First-principles data

Crystal, Case, Method, Remark, Principal ¹⁷O hyperfine value (smallest in size) [MHz], Principal ¹⁷O hyperfine value (middle in size) [MHz], Principal ¹⁷O hyperfine value (largest in size) [MHz], Core-polarization part of the isotropic ¹⁷O hyperfine coupling [MHz]
alpha-quartz SiO2, "Ge-for-Si substitution complexed with a K interstitial defect, charge 0, spin 1/2, about C1 symmetry, nucleus: O with 1 Si at 1.59 Å, 1 Ge at 1.90 Å and 1 K at 2.56 Å, 1.9 Å from the atom with the most spin", hybrid DFT (HSE06), this charge is never the stable one, -124, -125, -202, 19.4
monoclinic ZrO2, "Bi-for-Zr substitution, charge 0, spin 1/2, about C1 symmetry, nucleus: O with 2 Zr at 2.05 to 2.14 Å and 1 Bi at 2.13 Å, 2.13 Å from the atom with the most spin", hybrid DFT (HSE06), this charge is never the stable one, -28.3, -28.5, -83.5, 15.1